formula & symmetry & system & theory & result \\
\hline
CaCu3Al2 & P6/mmm & - & r2SCAN meta-GGA & atomic volume 16.0 Å3/atom \\
triclinic Li₃Cu(C₆H₄O₃N)₄·4H₂O & P1 & - & r²SCAN+D4 & net magnetic moment μ 0.00 Bohr magnetons per atom \\
TlBiTiO4 & P21/c & (100) surface, against: CdTe & HSE06, as a correction to r²SCAN & E_vac − E_VBM (HSE06) 5.32 eV; EA (HSE06) 1.68 eV \\
monoclinic Fe₂AsSe₃ & P2₁/c & - & r2SCAN meta-GGA & maximum local moment m_max 0.89 μ_B; net magnetization 0.00 T; FM stabilisation energy against the most favourable competing order -7 meV per magnetic atom \\